Computed values

Compound; Space group; System; Theory; Remark; Formation energy E_f [eV]
tetragonal Pt12TaY3; P4/mmm; neutral Pt_Y center (site 2 of 2), 32-atom cell, from the pure elements; vdW-DF3-opt2; doubtful: it includes the strain energy of another functional's geometry; 4.58